Computed values

* amorphous GeO2, reaction Ge-O + NH3 → Ge-NH2 + H-O of one molecule with one Ge-O bond, at one 1.76 Å bond picked for a low product, with the attacked Ge bonded to 4 O, and the leaving O to 2 Ge at an angle of 142° to the bond: r2SCAN on r2SCAN+rVV10 geometries (remark: the same calculation in r2SCAN+rVV10 missed its lab check on reaction energies; a learned potential made the glass) ΔEr with respect to the isolated gas molecule and the empty glass host (exothermic if < 0) -0.62 eV
* cleavage of CO2* into CO* and O* on Al/Cu-terminated η2-CuAl(001) (setting with b shortest and a longest): r2SCAN+rVV10//rev-vdW-DF2 (remark: not checked against measurements) ΔEr (each adsorbed species calculated separately) 0.44 eV
* α-cristobalite SiO2(101) with 4.9 single Si-OH groups per nm², reaction O-Sb(NMe2)2* + O → O-Sb(NMe2)(NMeCH2)* + OH (hydrogen abstraction by a radical; following O-H* + Sb(NMe2)3 → O-Sb(NMe2)2* + HNMe2; the grafted Sb is bonded to one O of the surface), A = 1.63 nm² per surface cell: r2SCAN+rVV10 (remark: not checked against measurements) E(separated products) − E(separated reactants) -0.66 eV
* HCHO* → HCO* + H* on Ru(0001) precovered with 1.3 cod nm⁻², 1.59 nm² cell, cod: 1,5-cyclooctadiene: r2SCAN+rVV10//rev-vdW-DF2 (remark: not checked against measurements) ΔEr (each adsorbed species calculated separately) -0.42 eV
* N2H4* dissociation to NH2NH* + H* on C6H6/Mo(321) with 1.2 C6H6 species/nm², in-plane cell area 1.67 nm²: rev-vdW-DF2 (remark: not checked against measurements) ΔEr (each adsorbed species calculated separately) -1.17 eV
* reaction Zr(Cp)* + H* → Zr* + CpH* on Al-terminated D023-ZrAl3(110): r2SCAN+rVV10//rev-vdW-DF2 (remark: this method puts whole depositions too far uphill) ΔEr (each adsorbed species calculated separately) 2.34 eV
* reaction N2* → 2 N* on Sc/Si-terminated ScSi(010) (axes c < a < b): RPBE//rev-vdW-DF2 (remark: not checked against measurements) ΔEr (each adsorbed species calculated separately) -0.78 eV
* CH2CH2N(CH2)CH2(ads) → CH2CHN(CH2)CH2(ads) + H(ads) on Al-terminated Ni2Al3(10-11): RPBE//rev-vdW-DF2 (remark: not checked against measurements) ΔEr (each adsorbed species calculated separately) 0.02 eV